- MgIrGe in P-62m, (10-10) surface, 5.7 Å film: DFT-PBEsol surface energy σ 1.77 J m-2
- yttrium scandium indium nitride (YScInN$_3$) in No. 10, N$_{i}$[0] defect, 24-atom supercell, referenced to the pure elements: SevenNet-0 (machine-learned potential) ΔE$_f$ 1.40 eV